Calculated properties

When LaLu2BiO6 in No. 26 is calculated with DFT (r2SCAN), the V/N is 15 Å^3/atom.
We ran DFT (r2SCAN) on NaTl2 in No. 139 and found that its V/N is 28 Å^3/atom.
When NpCo2Al in No. 225 is calculated with DFT (r2SCAN), the V/N is 15 Å^3/atom.
We ran vdW-DF3-opt2 on TlOBr in R-3m and found that its V/N is 21 Å^3/atom.